According to ωB97M-V//ωB97X-D3(BJ), gaseous Co(CO)(NO)(NCMe) (name: (acetonitrile)(carbonyl)(nitrosyl)cobalt) (remark: spin-contaminated) has an E(cation, optimized) − E(cation, neutral geometry) of -0.30 eV.

At the r²SCAN molecular dynamics level, one impact of a neutral 14.3 eV Xe atom on pristine Pt(111) (45° off normal, 0 K slab, initial line of flight 1.63 and 1.95 Å from two outermost-layer Pt atoms) (remark: one trajectory, not a mean) shows a deepest penetration of the xenon projectile beneath the uppermost slab atom (negative if it stays above that atom) of -1.50 Å, a minimum over time of the distance from the projectile to the nearest Pt atom of 2.13 Å and an energy of the most energetic Pt recoil in the target of 2.40 eV.

According to HSE06+rVV10 on r²SCAN+rVV10 geometries, one Co atom on free-standing monolayer 1H-WS2 with two neighbouring S vacancies in the upper face (remark: the same calculation in r2SCAN+rVV10 missed its lab check) has a binding energy at the global-minimum site with respect to the free atom, positive if bound of 3.14 eV, a transition-state energy for penetration relative to the free atom of 0.58 eV, a most favourable site energy, adatom on the perfect sheet taken as zero of -2.00 eV and a saddle-point energy for permeation through the sheet, relative to an adatom on the pristine sheet of 1.71 eV.

At the DFT-PBEsol level, the silicon vacancy on the Si/Ti-terminated (10-11) face of Ti5Si3 in the Mn5Si3 structure (unreconstructed, termination with the lowest surface energy) (remark: the same calculation in r2SCAN missed its lab check on pure metals' adatoms; a lower path may exist; uses lower magnetic states in which it wasn't relaxed) shows an Em (∥ [010]) of 2.08 eV, an effective diffusion barrier along [010], formation energy plus migration barrier, stoichiometric crystal at 300 °C of 2.38 eV, a diffusion barrier Em perpendicular to [010] of 2.25 eV and a Q⊥ (E_f + Em) for diffusion perpendicular to [010], stoichiometric crystal at 300 °C of 2.55 eV.

According to LC-ωPBE-D3(BJ)/SMD//B3LYP-D4, acidic Si–O hydrolysis (cluster: Si(OH)2F-OSiH3, model for: SiO2, etchant: aq. H3O⁺) (4 additional explicit H₂O, etchant at 1 mol L⁻¹, associative reaction path) (remark: this method missed its lab check; the change with temperature is unreliable; probably too high, as the hydronium must stay beside the bond) has a log10 k (Eyring, per bond, k in s⁻¹, 80 °C, 1 M etchant) of 0.5 and a log10 k (Eyring, per bond, k in s⁻¹, 160 °C, 1 M etchant) of 0.7.

At the LAK on r²SCAN geometries level, an O atom (bonded to 1 Ga and 2 Zn; 2.94 Å from the defect) at an O vacancy (charge +2; the missing O was bonded to 2 Ga and 2 Zn; nearest metals Zn at 2.4 Å, Ga at 2.4 Å, Zn at 2.5 Å, Ga at 3.0 Å and Zn at 3.1 Å) in amorphous In-Ga-Zn oxide (In:Ga:Zn = 1:3:6) (remark: such values missed their lab check; a learned potential made the glass) shows a ¹⁷O quadrupolar coupling constant C_Q of 5.38 MHz.

At the DFT (LDA) level, polar Pca2₁ Hf0.5Zr0.5O2 containing Ca on 3.12% of cation sites together with compensating O-site vacancies on 1.56% of O sites ((111) film with εxx = εyy = -2% in the film plane, one quasirandom Zr16Hf15CaO63 supercell, monodomain, index 1 for the long axis, index 3 for the polarization direction relative to fluorite) (remark: not checked against measurements) shows an elastic constant C11 of 433 GPa, an elastic constant C22 of 404 GPa, an elastic constant C33 of 383 GPa, an elastic constant C23 of 141 GPa, an elastic constant C13 of 155 GPa and an elastic constant C12 of 190 GPa.

At the PBEsol + defect scattering theory level, a H_i center in iridium (space group Fm-3m) (remark: spin-orbit coupling would change it) shows a dilute-limit defect resistivity per at.% of 0.211 μΩ cm per at.%.